At the PBEsol level, a slab model of the (110) surface of RuPtNi$_{2}$Al$_{2}$ (approx. thickness 8 Å, Ge instead of the outermost Al) shows an avg. NN distance r$_{NN}$ of 2.460 angstrom, a thickness between the outermost atoms of 6.396 angstrom and a nearest-neighbour separation between a substitutional atom and the host film of 2.367 angstrom. At the HSE06 level, Au-site Cd in Rh$_{3}$AuZn$_{4}$ in Pmmm, #47 (substituted fraction x = 1/4) shows a substitutional energy of 0.44 eV. At the r2SCAN level, Ni-site Cu in wolframite nickel tungsten oxide (substituted fraction x = 1/4) (remark: doubtful: it includes the strain energy of another functional's geometry) shows a substitutional energy of 1.48 eV. At the r2SCAN level, a (110) slab of WCo$_{5}$Al$_{4}$ in P4/mmm, #123 (t$_{film}$ = 3.9 Å) shows an avg. NN distance r$_{NN}$ of 2.454 angstrom, a film thickness t from the outermost nuclear positions of 2.385 angstrom and a shortest nearest-neighbor distance of 2.396 angstrom.